Experiment gives CoSi2 (Fm-3m) a bulk modulus of 158 GPa (298 K, 660 A film on Si(100), from fitted C11 and C12, Brillouin scattering).
Task: estimate the the RPA on the bulk modulus (on r2SCAN's orbitals) result for fluorite-type cobalt disilicide [Fm-3m].
Answer: bulk modulus by the RPA 184 GPa